Simulation summary

HSE06 hybrid DFT gives a neutral Ge vacancy (VGe) (5-fold site) in strontium zinc germanide SrZn₄Ge₃ [No. 123] (32 atoms per supercell, pure elements as reference) (remark: doubtful: it includes the strain energy of another functional's geometry) a defect formation enthalpy ΔHf of 1.02 eV.
r2SCAN+D3(BJ) predicts that a neutral Se vacancy (VSe) (next to 3 W) in W₃TaS₄Se₄ [No. 25] (24 atoms per supercell, pure elements as reference) has a defect formation enthalpy ΔHf of 3.49 eV.
HSE06 hybrid DFT gives a neutral Sb vacancy (site 1 of 3) in InGa6As4Sb3 [P1] (28-atom cell, from the pure elements) (remark: doubtful: it includes the strain energy of another functional's geometry) a defect formation enthalpy ΔHf of 2.93 eV.
rVV10 gives a neutral Pt vacancy (VPt) (next to 3 Se and 3 Te) in PtSeTe [No. 12] (36 atoms per supercell, pure elements as reference) a defect formation enthalpy ΔHf of 1.74 eV.